Calculated properties

transition-state theory on optB88-vdW//r2SCAN+rVV10 run on amorphous InGaZnO4 with 6.9 OH per nm², tetrakis(dimethylamido)hafnium adsorbed on a full inhibitor layer of (dimethylamino)trimethylsilane (bound by SiMe3(NMe2) + H* → SiC3H9* + C2H7N; 3.4 per nm²), 1.16 nm² cell (remark: not checked against measurements; one patch of a glass that a learned potential made; the slab has a lower form; with estimated vibrations) finished: decadic logarithm of the molecular desorption rate constant in s⁻¹ at 150 °C = 10.1, decadic logarithm of the molecular desorption rate constant in s⁻¹ at 250 °C = 11.9, decadic logarithm of the molecular desorption rate constant in s⁻¹ at 350 °C = 13.0
r2SCAN-D4//ωB97X-D3(BJ) run on polar dissociation of an isolated Ca(O2CH)2 molecule to Ca(O2CH)⁺ and O2CH⁻ by electron impact (remark: not checked against measurements) finished: thermodynamic energy threshold E_thr at 0 K = 7.70 eV